* VNi2Se4 (C2/m, No. 12): r2SCAN meta-GGA computed E_gap 0.0 eV
* AuK2Sb (Cmcm, No. 63): DFT (PBE) heat of formation -0.5 eV per atom